DFT results

We ran PBE0-D3(BJ)/SMD//B3LYP-D4 with no outer waters on the aqueous conversion of [RuF(OH)2(H2O)3]⁺ (octahedral, triplet) to [RuF(OH)2(H2O)3]⁺ (octahedral, singlet) (remark: not checked against measurements) and found that its ΔG⦵ at 25 °C is 23.7 kJ mol⁻¹.
We ran LC-ωPBE-D3(BJ)/SMD//B3LYP-D4 with no outer waters on the aqueous conversion of [Pt(C6H5N3)(OH)(H2O)2]⁺ (square planar, singlet, ligand bound by 1 ring N, protonated at ring N) to [Pt(C6H4N3)(H2O)3]⁺ (square planar, singlet, ligand bound by 1 ring N) (balanced by liquid water; ligand, in any protonation state: benzotriazole) (remark: not checked against measurements) and found that its ΔG⦵ at 25 °C is 15.4 kJ mol⁻¹.